First-principles data

rev-vdW-DF2 run on TaMo3S2Te6 [P-6m2] finished: calculated density = 7.600 g/cm^3, mean NN distance = 2.653 angstrom, lattice constant a = 3.461 angstrom, c-axis length = 27.35 angstrom, mean distance d_avg of the 6 nearest atoms from the Ta site = 2.785 angstrom
PBE0@PBE run on lanthanum yttrium oxide [P3m1], under biaxial strain of +1% in the (0001) plane finished: theoretical band gap E_g = 6.59 eV
PBEsol run on MgCdAlGa3O8 [R3m] finished: E_form = -2.18 eV atom⁻¹
rVV10 run on GeBi3SbTe7 [P3m1] finished: average volume per atom = 34.4 Å3/atom